Q: What does DFT-LDA give for Fe substituting for Al (next to 1 C and 3 N) in Al8C3N4 (R-3m) (1 in 24)?
A: The DOS within ~0.4 eV of EF is 0.117 states/eV per atom, the spin polarization near EF is 15.42 %, the total magnetization of the cell is 4.717 μB and the largest local magnetic moment (spin contribution) is 3.634 μB.

Task: estimate the GGA-PBEsol result for a neutral Si vacancy (3-fold site) in Ge2Si3C3 (Amm2) (32-atom cell).
Answer: DOS within ~0.4 eV of EF 0.118 states/eV per atom

Q: What does HSE give for Ti3Nb3C2 (Pmm2)?
A: The DOS within ~0.4 eV of EF is 0.463 states/eV per atom.

Q: What does r2SCAN+D3(BJ)-ATM+SOC give for a neutral Ag interstitial in Sr2Pd3AgBi4 (P-4m2) (30-atom cell)?
A: The DOS within ~0.4 eV of EF is 0.399 states/eV per atom.

Task: estimate the rVV10 result for Hf3S5Te (P3m1) (remark: doubtful).
Answer: DOS within ~0.4 eV of EF 0.211 states/eV per atom

Task: estimate the WC result for Ge substituting for C (next to 1 Si and 3 Ti) in Ti2SiMoC4 (P3m1) (1 in 16).
Answer: DOS within ~0.4 eV of EF 0.403 states/eV per atom

Task: estimate the HSE03 result for Nb4O5 (P42/nmc).
Answer: DOS within ~0.4 eV of EF 0.209 states/eV per atom

Q: What does HSE12 give for L12 Pt3Sn?
A: The DOS within ~0.4 eV of EF is 0.213 states/eV per atom.

Task: estimate the optB88-vdW result for Sb substituting for Mo in TiMoAlN (P63mc) (1 in 8).
Answer: DOS within ~0.4 eV of EF 0.638 states/eV per atom

Task: estimate the BLYP result for an yttrium substitutional on barium (9-fold site) in Ba5V5O14 (P-3m1) (1 out of 5).
Answer: DOS within ~0.4 eV of EF 0.372 states/eV per atom, spin polarization near EF 57.58 %, total magnetization of the cell 5.893 μB and largest local magnetic moment (spin contribution) 2.046 μB

Q: What does GGA-PBEsol give for Au7AgIn2Sn2 (C2/m)?
A: The DOS within ~0.4 eV of EF is 0.356 states/eV per atom.

Q: What does SG4 give for Ge3Bi2Te6 (Cm)?
A: The DOS within ~0.4 eV of EF is 0.241 states/eV per atom.

Task: estimate the HSE result for neutral antisite silicon on the tin sublattice in Nb4C2SiSn (P-6m2) (calculated in a cell of 32 atoms).
Answer: DOS within ~0.4 eV of EF 0.372 states/eV per atom

Q: What does AM05 give for an iron substitutional on tungsten in WTi2VC4 (R-3m) (1 out of 4)?
A: The DOS within ~0.4 eV of EF is 0.398 states/eV per atom.

Task: estimate the HSE result for a neutral vacant vanadium site in V3Mo3Sn2 (R32) (calculated in a cell of 32 atoms).
Answer: DOS within ~0.4 eV of EF 0.476 states/eV per atom

Q: What does TM give for a neutral vacant titanium site (17-fold site) in Ti5Si3N (P63/mcm) (calculated in a cell of 36 atoms)?
A: The DOS within ~0.4 eV of EF is 0.571 states/eV per atom.